Calculated properties

When CaC2-type potassium superoxide is calculated with AM05, the spin moment per O atom is 0.32 μB.